HfZrBCl2 (P3m1) | r2SCAN+rVV10 | theoretical band gap 0.00 eV
CsP5 (Imm2) | DFT (r2SCAN) | theoretical band gap 1.95 eV
Au2Se (P4/nmm) | hybrid DFT (HSE06) | theoretical band gap 0.33 eV
CaHfN2 (P4/nmm) | hybrid DFT (HSE06) | theoretical band gap 2.89 eV